First-principles data

We ran HSE06 on Hf5Co in P4/mmm (remark: without LO-TO splitting) and found that its maximum zone-center phonon frequency (no LO-TO splitting) is 175 1/cm.
We ran r2SCAN on ordered Ta0.5Nb0.5SiC2 in P3m1, trigonal and found that its formation energy is -0.08 eV per atom.